| formula | space group | theory | result |
|---|---|---|---|
| ordered Hg0.5Cd0.5S | Pnma | r2SCAN+rVV10 | shortest Hg–S distance 2.47 angstrom; shortest Cd–S distance 2.56 angstrom |
| Ca2Ir3PdAs4 | P-4m2 | DFT (r2SCAN) | interband imaginary permittivity ε″ at 0.5 eV 65; interband imaginary permittivity ε″ at 0.75 eV 53; interband imaginary permittivity ε″ at 1 eV 27; interband imaginary permittivity ε″ at 1.25 eV 27; interband imaginary permittivity ε″ at 1.5 eV 21; interband imaginary permittivity ε″ at 2 eV 9.3 |